Calculated properties

formula; space group; method; calculated minimum direct band gap [eV]; calculated band gap including spin-orbit coupling [eV]
BaSr2In2O6; I4mm; HSE06; 3.06; 2.18